NiAl (110)/trigonal GeO2 (10-11) contact by r2SCAN+rVV10 with HSE06 band edges (remark: this method failed a lab check: a barrier's change between two metals on one substrate) -> electron barrier 0.69 eV, hole barrier 4.74 eV
2D heterostructure PtO2/In2Se3-tet by r2SCAN+rVV10 with HSE06 band edges (remark: this method failed a lab check: barrier for holes) -> hole barrier from the lower sheet into the upper 2.563 eV
Zr3GeO8 (001) covered by InNbO4 (010) by r2SCAN+rVV10 with HSE06 band edges -> valence offset (film less substrate) -0.01 eV, conduction offset (film less substrate) -0.86 eV
hexagonal BN (0001) covered by cubic GeTe (100) by r2SCAN+rVV10 with HSE06 band edges -> valence offset (film less substrate) 2.55 eV, conduction offset (film less substrate) -2.69 eV
ScSi on CdS(10-10) by r2SCAN with HSE06 band edges (remark: this method failed a lab check: a barrier's change between two contacts on one III–V crystal; this method failed a lab check: a barrier's change between two nitrides or other such compounds on Si or Ge) -> electron barrier -0.15 eV, hole barrier 2.31 eV
Al0.3125Ga0.6875As0.875Sb0.125/AlxGa1−xAs (x = 0.75) heterojunction grown on Al0.75Ga0.25As(001) by HSE06+SOC -> electron barrier from the first layer into the second 0.008 eV, hole barrier from the first layer into the second 0.497 eV, theoretical first layer's gap 1.471 eV, theoretical second layer's gap 1.976 eV
VRh in contact with 3C-SiC (001) by r2SCAN with HSE06 band edges (remark: this method failed its lab check) -> electron barrier 0.61 eV, hole barrier 1.61 eV
TiN (001)/Sc2Si2O7 (111) interface by r2SCAN+rVV10 -> spacing 2.03 Å
crystalline NbW on amorphous HfO2 by r2SCAN (remark: a learned potential made the glass; this method failed its lab check) -> effective work function 3.864 eV
CaxPb1−xTiO3 (x = 0.5)/KTaxNb1−xO3 (x = 0.5) heterojunction grown on KTa0.5Nb0.5O3(001) by a dielectric-dependent hybrid+SOC (remark: this method failed a lab check: barrier for electrons) -> electron barrier from the first layer into the second -0.323 eV
amorphous Zr0.8Lu0.2O1.9 on GaN by r2SCAN with hybrid band edges (remark: a learned potential made the glass; this method failed a lab check: barrier for electrons) -> electron barrier 1.546 eV
amorphous Al2Ca2O5 on 4H-SiC by r2SCAN with hybrid band edges (remark: a learned potential made the glass; this method failed a lab check: barrier for electrons) -> electron barrier 1.033 eV